regular Si-Si bond + Cl near the SiO2/Si(001) interface (model 3), at a depth of 1.6 Å in the Si from interface 1 by TASK (remark: one site in one model; shallow levels aren't counted; the passivant doesn't stay bonded at the defect; the defect moves or rebonds away from this site; its depth differs with its charge) → charge state of lowest formation energy with E_F at the silicon valence band edge 0.00 e, q(E_F = E_C), Si -1 e
nitrogen vacancy near the interface of silicon (001) with Si3N4, in the amorphous Si3N4, 0.3 Å away from interface 1 by TASK (remark: one site in one model; shallow levels aren't counted; the carrier is trapped on other atoms nearby; the defect moves or rebonds away from this site) → charge state of lowest formation energy with E_F at the silicon valence band edge 0.00 e, q(E_F = E_C), Si -1 e
a Si vacancy with added 3 H near the interface of Si4O5N2 on Si(001), 1.0 Å into the Si from interface 1 by r2SCAN (remark: one site in one model; shallow levels aren't counted) → charge state of lowest formation energy with E_F at the silicon valence band edge 1 e, q(E_F = E_C), Si 0.00 e